Lu₂Na₂B₂TeO₁₀ (space group P2₁/c, No. 14) | HSE | calculated direct gap E_g^dir: 5.08 eV | calculated SOC-corrected band gap: 5.02 eV | calculated smallest same-k valence-to-conduction gap with SOC: 5.08 eV
NbHTeSe (space group R3m, No. 160) | HSE | calculated direct gap E_g^dir: 2.16 eV | calculated SOC-corrected band gap: 1.50 eV | calculated smallest same-k valence-to-conduction gap with SOC: 2.07 eV
PaNaSe₂S (space group Cmcm, No. 63) | HSE | calculated direct gap E_g^dir: 2.31 eV | calculated SOC-corrected band gap: 2.05 eV | calculated smallest same-k valence-to-conduction gap with SOC: 2.12 eV
LaBa₂LiTe₄ (space group P2/m, No. 10) | HSE | calculated direct gap E_g^dir: 1.55 eV | calculated SOC-corrected band gap: 1.30 eV | calculated smallest same-k valence-to-conduction gap with SOC: 1.30 eV
PuTlK₂O₆ (space group Fm3̄m, No. 225) | HSE | calculated direct gap E_g^dir: 2.10 eV
C6H16Cu2F4N2O6P2 (space group P21/c) | r²SCAN+rVV10 | calculated direct gap E_g^dir: 1.98 eV
ScLaBaO₄ (space group I4mm, No. 107) | HSE | calculated direct gap E_g^dir: 4.60 eV | calculated SOC-corrected band gap: 4.42 eV
SrGeTeO₆ (space group P312, No. 149) | HSE | calculated direct gap E_g^dir: 5.32 eV | calculated SOC-corrected band gap: 5.14 eV | calculated smallest same-k valence-to-conduction gap with SOC: 5.31 eV
Rb5N2I4 (space group P2/m) | HSE | calculated direct gap E_g^dir: 1.72 eV | calculated SOC-corrected band gap: 1.63 eV
CuPdCl4 (space group P-1) | HSE | calculated direct gap E_g^dir: 2.56 eV
Cd₃Rb₄F₁₀ (space group I4/mmm, No. 139) | HSE | calculated direct gap E_g^dir: 6.71 eV | calculated SOC-corrected band gap: 5.43 eV
OsInLi₄O₆ (space group C2, No. 5) | HSE | calculated direct gap E_g^dir: 2.77 eV
bixbyite-type Sm₂O₃ | HSE (remark: 4f levels left out) | calculated direct gap E_g^dir: 5.30 eV; vs experiment: band gap 5.0 eV (cubic)
Hg₂CuNaF₈ (space group Cmmm, No. 65) | HSE | calculated direct gap E_g^dir: 2.60 eV | calculated SOC-corrected band gap: 2.51 eV
Mn₃GeBr₈ (space group R3̄m, No. 166) | r²SCAN+U+rVV10 | calculated direct gap E_g^dir: 3.35 eV
AgYTe₂ (space group R3̄m, No. 166) | HSE | calculated direct gap E_g^dir: 2.05 eV | calculated SOC-corrected band gap: 1.41 eV | calculated smallest same-k valence-to-conduction gap with SOC: 1.73 eV
BeKCl₃ (space group C2/m, No. 12) | r²SCAN+rVV10 | calculated direct gap E_g^dir: 6.61 eV
K2MnF5·H2O (space group P21/m) | HSE | calculated direct gap E_g^dir: 4.01 eV
Hg₂CN₂Cl₂ (space group P2₁/c, No. 14) | HSE | calculated direct gap E_g^dir: 3.08 eV | calculated SOC-corrected band gap: 3.08 eV | calculated smallest same-k valence-to-conduction gap with SOC: 3.08 eV
LaCr2AmO6 (space group Pmc21) | HSE | calculated direct gap E_g^dir: 3.09 eV
PaAgSrS₄ (space group Imma, No. 74) | r²SCAN+rVV10 | calculated direct gap E_g^dir: 0.99 eV | calculated SOC-corrected band gap: 0.74 eV
MgAg₂GeO₄ (space group I4̄, No. 82) | HSE | calculated direct gap E_g^dir: 2.19 eV | calculated SOC-corrected band gap: 1.93 eV
Ag₂EuBaTe₂F₂ (space group P4mm, No. 99) | HSE | calculated direct gap E_g^dir: 2.14 eV
PaMnO₃ (space group R3̄c, No. 167) | HSE | calculated direct gap E_g^dir: 0.86 eV